Computed values

Q: What does r²SCAN give for Eu₂PdSi₃ in No. 191?
A: The V_zz(Pd) is 16.8 ×10²¹ V/m², the Pd quadrupolar asymmetry parameter η_Q is 0.00, the absolute value of eQV_zz/h at the palladium nucleus is 268 MHz, the highest Pd NQR frequency is 80.5 MHz, the V_zz(Si) is -1.70 ×10²¹ V/m² and the Si quadrupolar asymmetry parameter η_Q is 0.40.

Q: What does r²SCAN+rVV10 give for In₃BrCl₅ in No. 65?
A: The V_zz(Br) is -28.6 ×10²¹ V/m², the Br quadrupolar asymmetry parameter η_Q is 0.03, the absolute value of eQV_zz/h at the bromine nucleus is 213 MHz and the highest Br NQR frequency is 107 MHz.

Q: What does r²SCAN give for La2GeN in Cmcm?
A: The V_zz(Ge) is -11.2 ×10²¹ V/m², the Ge quadrupolar asymmetry parameter η_Q is 0.37, the absolute value of eQV_zz/h at the germanium nucleus is 53.2 MHz, the highest Ge NQR frequency is 8.77 MHz, the V_zz(N) is -4.60 ×10²¹ V/m² and the N quadrupolar asymmetry parameter η_Q is 0.05.

Task: estimate the r²SCAN+rVV10 result for NiSeCl in No. 59.
Answer: V_zz(Cl) -14.5 ×10²¹ V/m², Cl quadrupolar asymmetry parameter η_Q 0.07, absolute value of eQV_zz/h at the chlorine nucleus 28.7 MHz and highest Cl NQR frequency 14.3 MHz

Task: estimate the r²SCAN result for MgZr₂Zn₆ in No. 191.
Answer: V_zz(Mg) -0.70 ×10²¹ V/m², Mg quadrupolar asymmetry parameter η_Q 0.00, absolute value of eQV_zz/h at the magnesium nucleus 3.39 MHz, highest Mg NQR frequency 1.02 MHz, V_zz(Zr) -9.23 ×10²¹ V/m² and Zr quadrupolar asymmetry parameter η_Q 0.00

Q: What does r²SCAN give for ScTiAs₂ in No. 166?
A: The V_zz(Sc) is 0.43 ×10²¹ V/m², the Sc quadrupolar asymmetry parameter η_Q is 0.00, the absolute value of eQV_zz/h at the scandium nucleus is 2.29 MHz, the highest Sc NQR frequency is 0.491 MHz, the V_zz(Ti) is -1.11 ×10²¹ V/m² and the Ti quadrupolar asymmetry parameter η_Q is 0.00.

Q: What does r²SCAN give for CaYIrO₆ in No. 163?
A: The V_zz(Ca) is 0.88 ×10²¹ V/m², the Ca quadrupolar asymmetry parameter η_Q is 0.00, the absolute value of eQV_zz/h at the calcium nucleus is 0.867 MHz, the highest Ca NQR frequency is 0.186 MHz, the V_zz(Y) is 6.19 ×10²¹ V/m² and the Y quadrupolar asymmetry parameter η_Q is 0.00.

Task: estimate the r²SCAN+U result for NaPuMo₂O₈ in No. 82.
Answer: V_zz(Na) -0.32 ×10²¹ V/m², Na quadrupolar asymmetry parameter η_Q 0.06, absolute value of eQV_zz/h at the sodium nucleus 0.796 MHz and highest Na NQR frequency 0.398 MHz